Computed values

Formula; Space group; System; Theory; Remark; Result
LaMgNi4; F-43m; (111) surface, ending in half a plane of Ni over La; r²SCAN; -; work function 2.74 eV
Al4B6O15; R3; (11-20) surface, ending in O over B, from the bulk band edges; r²SCAN; -; ionization potential 8.05 eV
silver zinc pyrophosphate; #136; (0 0 1) surface plane, half a layer of Ag termination above 7 O, from the bulk band edges; HSE06; -; electron affinity 2.29 eV
Mg2In2Se5; P-3m1; Sn on In's site; r²SCAN+rVV10 with HSE06 band edges; further charges may be stable; "unpaired electrons (charge +1) 0.00; unpaired electrons (charge 0) 1"
Zr₂NbPd; #123; (0 0 1) surface plane, half a layer of Pd termination above Zr; r²SCAN; -; tensile surface stress averaged over directions 0.9 N/m
CdI2-type tin diselenide; -; substitutional Sb on the Sn site (SbSn); r²SCAN+rVV10 with HSE06 band edges; -; emission width at 300 K (hole capture at charge 0) 0.25 eV
SrZn₁₁; #141; (1 1 0) surface plane, SrZn termination above 2 Zn; r²SCAN; -; work function 3.30 eV
Sn₅O₂(PO₄)₂; #2; (0 1 0) surface plane, O termination above O and 2 Sn, from the bulk band edges; HSE06; -; electron affinity 3.03 eV
lutetium tantalate; #88; substitutional F on the O site (FO); HSE06; -; "transition level above valence band (+1/0) 4.78 eV; transition level below conduction band (+1/0) 1.23 eV"
monocalcium aluminate; #11; Ca-on-Al antisite (CaAl), 2e site (0.35, 0.25, 0.87); r²SCAN with HSE06 band edges; further charges may be stable; "transition level above valence band (0/-1) 1.61 eV; transition level below conduction band (0/-1) 5.28 eV"
rutile TiO2; P42/mnm; vacancy of Ti next to interstitial H; HSE06; "sensitive to the host's soft mode; the host may rearrange around v_Ti–H_i(+1)"; "transition level above valence band (+1/-3) 1.02 eV; transition level below conduction band (+1/-3) 2.36 eV"
α-beryllium iodide; -; substitutional Ga on the Be site (GaBe), in equilibrium with the competing phases the host would decompose into; r²SCAN+rVV10 with HSE06 band edges; -; formation energy with Fermi level in mid gap 1.46 eV
Cs₅BiMo₄O₁₆; #15; vacant O site (VO), at (0.0, 0.08, 0.58), Wyckoff 8f; r²SCAN with HSE06 band edges; further charges may be stable; "unpaired electrons (charge +2) 0.00; unpaired electrons (charge +1) 1; unpaired electrons (charge 0) 0.00"
La2CuAl7; P4mm; (112) surface, ending in CuAl over La2Al4; r²SCAN; -; work function 3.90 eV
Hg₂BrF; #8; -; HSE06; -; calculated layer band gap 3.46 eV
Sr₂CaO₃; #164; (213̄2) surface plane, Sr₂CaO₃ termination above Sr₂CaO₃; r²SCAN; -; "outer atoms move out from slab middle (Sr) 0.02 Å; outer atoms move out from slab middle (Ca) -0.27 Å"